With ωB97M-V//ωB97X-D3(BJ), we obtain for the gas-phase dissociation IrCp(SMe2)⁺ → Ir(SMe2) + Cp⁺ (remark: not checked against measurements) an energy change on dissociation at 0 K of 5.96 eV. With B2GP-PLYP-D3(BJ)//ωB97X-D3(BJ), we obtain for the gas-phase dissociative ionization e⁻ + Sn(OAc) → Sn⁺ + OAc + 2 e⁻ (remark: not checked against measurements) a thermochemical reaction threshold ΔE(0 K) of 11.12 eV.